Within PET-OMAD-S (machine-learned potential), Ba$_{2}$CaGe$_{2}$Mg (Pmc2$_{1}$, No. 26) is found to have a shear modulus (Hill average) of 21.16 GPa, a Young's modulus (Hill average) of 52.09 GPa, a highest zone-centre vibration of the computed cell of 204.1 cm⁻¹, an energy of mixing from BaCaGe and BaMgGe in the Pnma structure of 5.727 meV/atom, a Poisson's ratio (Hill average) of 0.231 and a longitudinal speed of sound in a polycrystal of 3.663 km/s. Within DFT-PBEsol, N$_{4}$Nb$_{2}$TaV (P$\bar{6}$m2, No. 187) is found to have an energy of formation of -1.30 eV per atom. Within PET-OMat-S (machine-learned potential), the YbCeSe3 (100) surface (Cmcm, no. 63) (8.0 Å film) is found to have a surface energy of 0.67 J/m². Within DFT-HSE06, a neutral B vacancy in B$_{2}$Fe$_{5}$Hf (Immm, No. 71) (cell size N$_{atoms}$ = 24) is found to have a density of states within about 0.4 eV of the Fermi level of 0.336 states/eV per atom, a spin polarisation near the Fermi level of -11.79 %, a net spin moment of the cell of 35.84 μB and a largest spin moment on one atom of 2.823 μB. Within DFT-r2SCAN, orthorhombic MgCd2CuO4 (Cmmm, no. 65) is found to have a net moment of 0.12 μB per atom. The (010) surface of InGa2P2Sb (Imm2) (6.2 Å film) was studied in DFT-PBEsol, where its work function equals 4.68 eV. Ta4GaAlC2 (P-6m2) was studied in PET-OMAD-S (machine-learned potential), where its lowest optical phonon at the zone centre (negative if imaginary) equals 60.20 cm⁻¹. Within DFT-r2SCAN, Lu substituting for Y (site 2 of 2) in CaY2ZrO6 (R3) (1 in 8) is found to have a substitution energy of 0.11 eV.